r2SCAN predicts that W2VMo [Fm-3m] has a V/N of 15.1 Å³/atom.
MEAM (force field) gives MnCo7 [Fm-3m] (remark: without LO-TO splitting) an ω_max(Γ) of 263 1/cm.
rev-vdW-DF2 predicts that Hf4RhIn [P4/mmm] has an electronic density of states near the Fermi level (within about 0.2 eV) of 0.642 states/eV per atom.
MACE-MPA-0 (machine-learned potential) predicts that Mg3ZrAg4 [P4/mmm] has a V/N of 19.4 Å³/atom.
PBEsol gives Fr2NaBiH2F4 [I4/mmm] an electron effective mass of 0.61 mₑ.
SCAN+rVV10 gives Sc4LiCu [Cmmm] a calculated E_gap of 0.00 eV.
r2SCAN predicts that L12 Fe3Pt (remark: without LO-TO splitting) has an ω_max(Γ) of 276 1/cm.
mBEEF predicts that Cu6MgAl [Fm-3m] (at the lattice parameters of Pt6MgAl) has an electronic density of states near the Fermi level (within about 0.2 eV) of 0.322 states/eV per atom.
HSE06 predicts that NbRu2 [P63/mmc] (at the lattice parameters of MoRu2) has a calculated E_gap of 0.00 eV.
HSE06 predicts that HfNbNi [Ima2] (at the lattice parameters of TaNbNi) has an electronic density of states near the Fermi level (within about 0.2 eV) of 0.723 states/eV per atom.
AM05 predicts that HfNbSi [Ima2] (at the lattice parameters of HfWSi) has an electronic density of states near the Fermi level (within about 0.2 eV) of 0.558 states/eV per atom.
HISS predicts that MgHg4SeTe4 [Imm2] has a calculated minimum direct band gap of 0.653 eV.
PET-OMAD-S (machine-learned potential) gives NbV2C2 [R-3m] a c44 of 87.85 GPa, a ν (Hill average) of 0.294, a polycrystalline longitudinal elastic wave velocity v_l of 7.517 km s⁻¹, a polycrystalline transverse sound velocity of 4.062 km s⁻¹ and a Θ_D (elastic) of 609.2 K.
rVV10 predicts that AlBN2 [Pm] (under uniaxial strain of +1% in the [100] direction) has a lowest optical-branch frequency at the BZ center (negative for an imaginary mode) of 273.8 1/cm.
optB88-vdW predicts that LiCa2La3Co3Cu3 [C2] has an electronic density of states near the Fermi level (within about 0.4 eV) of 0.720 states/eV per atom.
r²SCAN+SOC gives Mg6IrRh2Cu3 [C2/m] (pressurized to 3 GPa) an electronic density of states near the Fermi level (within about 0.4 eV) of 0.314 states/eV per atom.
PBEsol predicts that Ag2CdSiS4 [Pmn21] (+1.2% biaxial strain in the (010) plane) has a strain energy of 1.550 meV atom⁻¹ and a mean in-plane stress σ_∥ (positive = tensile) of 0.972 GPa.
r2SCAN predicts that Al4Pt2GaSi [P-6m2] has a ΔE_f of -0.34 eV per atom.
SevenNet-l3i5 (machine-learned potential) gives Cd4Zn3S6Se [R3m] an incompressibility of 57 GPa.
PET-MAD-S 1.6 (machine-learned potential) predicts that Hf2ZrWN4 [Pmm2] has a polycrystalline shear modulus in the Voigt-Reuss-Hill approximation of 181.9 GPa, an aggregate Young's modulus Y (VRH) of 439.4 GPa, a ν (Hill average) of 0.208, a polycrystalline longitudinal elastic wave velocity v_l of 6.204 km s⁻¹, a polycrystalline transverse sound velocity of 3.768 km s⁻¹ and a Θ_D (elastic) of 554.9 K.
PBEsol predicts that Mg6LaZr [P4/mmm] has a c33 of 67.06 GPa, a c44 of 44.41 GPa, a ν (Hill average) of 0.226, a polycrystalline longitudinal elastic wave velocity v_l of 5.059 km s⁻¹, a polycrystalline transverse sound velocity of 3.011 km s⁻¹ and a Θ_D (elastic) of 346.6 K.
PBEsol predicts that In3Ga2P2As3 [C2] (at the lattice parameters of In3Ga2P2Sb3) has a lowest optical-branch frequency at the BZ center (negative for an imaginary mode) of 68.89 1/cm.
PET-MAD-S 1.6 (machine-learned potential) predicts that GaAl2As2Sb [I-4m2] has a lowest optical-branch frequency at the BZ center (negative for an imaginary mode) of 70.72 1/cm.
PBEsol gives ordered Sn0.125Si0.875 [Amm2] (under uniaxial strain of +2.25% in the [001] direction) a lowest optical-branch frequency at the BZ center (negative for an imaginary mode) of 57.63 1/cm, a lattice thermal conductivity at 300 K, averaged over x, y and z of 38.27 W m-1 K-1 and an average lattice thermal conductivity of the isotopically pure crystal at 300 K of 41.73 W m-1 K-1.